Simulation summary

When Na$_{3}$Cd$_{2}$AuO$_{6}$ (sodium cadmium gold oxide) in C2/m, monoclinic is calculated with DFT (r2SCAN), the ΔE$_{f}$ is -1.17 eV per atom.

We ran DFT (r2SCAN) on NpPu$_{4}$O$_{10}$ (neptunium plutonium oxide) in I4/m, tetragonal and found that its ΔE$_{f}$ is -3.61 eV per atom.

When LaMnAl11O19 in P63mc is calculated with r2SCAN+U, the ΔE$_{f}$ is -3.37 eV per atom.

We ran DFT (r2SCAN) on HoTiSi (holmium titanium silicide) in P4/nmm, tetragonal and found that its ΔE$_{f}$ is -0.74 eV per atom.

When HfZrPd2 in Amm2 is calculated with DFT (r2SCAN), the ΔE$_{f}$ is -0.68 eV per atom.

When intermetallic ZnGa$_{2}$Al$_{9}$ in P4/mmm, tetragonal is calculated with DFT (r2SCAN), the ΔE$_{f}$ is 0.05 eV per atom.

We ran DFT (r2SCAN) on MgSiF$_{6}$ in Fm-3m, cubic and found that its ΔE$_{f}$ is -3.60 eV per atom.

When intermetallic LaNiRh$_{4}$Sn$_{2}$ in R-3m, rhombohedral is calculated with DFT (r2SCAN), the ΔE$_{f}$ is -0.51 eV per atom.

When C$_{16}$H$_{14}$N$_{4}$O$_{4}$ in P-1, triclinic is calculated with r2SCAN+rVV10, the ΔE$_{f}$ is -0.12 eV per atom.

We ran r2SCAN+rVV10 on CeCl3·7H2O in P-1 and found that its ΔE$_{f}$ is -1.36 eV per atom. Measurements on it find a formation enthalpy of -3169 kJ/mol for CeCl3(H2O)7, or -1.314 eV/atom (298 K).

We ran DFT (r2SCAN) on Cu$_{2}$NiSnSe$_{4}$ (copper nickel tin selenide) in C2, monoclinic and found that its ΔE$_{f}$ is -0.33 eV per atom.

When Au$_{2}$Se (gold selenide) in P4/nmm, tetragonal is calculated with r2SCAN+rVV10, the ΔE$_{f}$ is 0.05 eV per atom.

When C11H14N2O3Pt in P-1 is calculated with r2SCAN+rVV10, the ΔE$_{f}$ is -0.18 eV per atom.

We ran DFT (r2SCAN) on HfZrAs (hafnium zirconium arsenide) in P-62m, hexagonal and found that its ΔE$_{f}$ is -0.95 eV per atom.

We ran r2SCAN+U on MnTiMoO$_{6}$ (manganese titanium molybdenum oxide) in P4$_{2}$nm, tetragonal and found that its ΔE$_{f}$ is -2.42 eV per atom.

When Pd4Zn2InSn in P4/mmm is calculated with DFT (r2SCAN), the ΔE$_{f}$ is -0.52 eV per atom.